Simulation summary

Task: estimate the r2SCAN meta-GGA result for NiPd2Te4 (space group No. 12).
Answer: density ρ 8.34 g/cm³, E_compound − E_competing phases 34 meV per atom, cohesive energy of the solid 3.41 eV/atom and DOS at EF 0.48 per eV per atom

Task: estimate the r2SCAN meta-GGA result for the NaCo8Al6Bi2(001) surface (space group No. 123).
Answer: work function 3.07 eV

Task: estimate the HSE06 hybrid DFT result for C3H3N3S3 (space group No. 2).
Answer: calculated smallest direct band-gap energy Eg,dir 3.09 eV

Task: estimate the r2SCAN+rVV10 result for Sr5Ta6O20 (space group No. 2).
Answer: formation enthalpy -3.35 eV/atom

Q: What does r2SCAN meta-GGA give for ZrSiSe (space group No. 139)?
A: The compression modulus is 48 GPa.
Experimentally, ZrSiSe (tetragonal P4/nmm) has a bulk modulus of 80 GPa (298 K, Birch-Murnaghan fit, B0' = 16, high-pressure synchrotron XRD).

Q: What does an optimally tuned hybrid with spin-orbit coupling give for inverse spinel MgIn2S4 (space group No. 74)?
A: The calculated bandgap energy is 2.51 eV.

Task: estimate the r2SCAN meta-GGA result for the (112) surface of Y2BiO2 (space group Cmce) (remark: perhaps lowered by a distortion).
Answer: E_surf 0.90 J/m^2

Task: estimate the HSE06 hybrid DFT result for orthorhombic Lu2W3O12.
Answer: calculated bandgap energy 6.29 eV